{"formula": "RhTeBr", "sg": "P2/m, no. 10", "xc": "r²SCAN+rVV10", "largest site-resolved magnetic moment [Bohr magnetons]": 0.57, "volume magnetization μ0M [T]": 0.00, "magnitude of the spin polarization at the Fermi level [%]": 0.0, "energetic preference for ferromagnetism over the lowest-lying alternative ordering [meV per magnetic atom]": -8.8}